Computed values

According to LDA+U, N$_\text{O}$ (site 3 of 3) in a sheet of NpSeO$_{5}$ (dopant: N, 10%) (remark: doubtful) has an EA of 5.36 eV.
At the DFT-r2SCAN level, a (11-20) film of HgGeS (about 9 Å thick, with Si for the outermost Ge) shows an EA of 4.61 eV.
At the DFT-r2SCAN level, the (11-20) surface plane of Y$_{2}$ScN$_{3}$ in P-3m1, No. 164 (6.7 Å thick film) shows an EA of 1.66 eV.
According to DFT-HSE06, the (11-20) surface of In2Al3P4Sb in R3m (6.1 Å film) has an EA of 4.65 eV.